Crystal, System, Functional, Remark, O-Al bond distance [Å], O–Ti bond length to the adsorbate [Å]
amorphous Al2O3 with 7.2 OH groups/nm², "surface O atom (bonded to Al, and to Ti of the adsorbate; 0.1 Å below the adsorbate-free surface's top heavy atom) beside the adsorbed product of the step O-H* + TiCl4 → O-TiCl3* + HCl, adsorption density 0.90 nm⁻²", r2SCAN+rVV10, "one small patch, and a learned potential made the glass; the surface is metastable, as it has a lower form; the product may have lower forms", 1.79, 1.70